formula; space group; functional; ΔH_f [eV/atom]; experiment
NaRh2Si2; I4/mmm; DFT (PBEsol); -0.7; -
FeTiF8; #2; r²SCAN+U+rVV10; -2.8; -
LiMgCu; #62; r2SCAN meta-GGA; 0.0; -
Li2BeCl4; #62; r²SCAN0; -1.9; Li2BeCl4 (phase not stated): formation enthalpy = -1320 kJ/mol (298 K)
ScNi2Si3; #139; DFT (PBE); -0.7; -
PbB2O3F2; #45; DFT (PBEsol); -2.4; -
RbSnF3; #160; r2SCAN meta-GGA; -2.6; -
AgGdCuI5; #9; r2SCAN meta-GGA; -0.9; -
honeycomb ruthenium(III) bromide; -; r²SCAN+rVV10; -0.4; RuBr3 (phase not stated): formation enthalpy = -33 kcal/mol (298 K)
RbCuH2; C2/c; r2SCAN meta-GGA; -0.2; -
KAgSe; #141; DFT (PBE); -0.7; -
BaF2; P-62m; r2SCAN meta-GGA; -4.2; BaF2 (Fm-3m): formation enthalpy = -1207.1 kJ/mol (298 K)
LiErMg3O5; #44; r2SCAN meta-GGA; -3.0; -
Li5MnN4; #59; r2SCAN meta-GGA; -0.6; -
ZrCoBi; #216; r2SCAN meta-GGA; -0.4; -
PrCuPb; P63/mmc; r2SCAN meta-GGA; -0.5; -
BaMgSnS4; #82; r²SCAN+rVV10; -1.4; -
CdGeN2; Pmc21; HSEsol; 0.0; -
RbGd2F7; #166; DFT (PBE); -3.8; -
Ti3Mo3Si2B; #189; r2SCAN meta-GGA; -0.6; -
Li2FeH4; #139; r2SCAN meta-GGA; -0.3; -
LiMnTe2; #164; r2SCAN meta-GGA; -0.7; -
Fr2GeH6; P63mc; r2SCAN meta-GGA; -0.1; -
Hg3Te2Cl2; I213; HSE06+D3; -0.5; -
Tl3AsI6; #225; r²SCAN+rVV10; -0.4; -
EuUO3; #62; r2SCAN meta-GGA; -3.4; -
LiAuSb; F-43m; DFT (PBE); -0.5; -
Nb4SiTe2S2; I4/mmm; r²SCAN+rVV10; -0.9; -
BaMn3O4; I-42m; r2SCAN meta-GGA; -2.1; -
KLaTe2; #166; r²SCAN+rVV10; -1.7; -
LiTi2Pd; Fm-3m; DFT (PBE); -0.1; -
TlCr2O4; Fd-3m; r²SCAN+U; -1.8; -